DFT results

We ran r2SCAN meta-GGA on stannite-type Cu2ZnGeSe4 and found that its B0 is 68 GPa.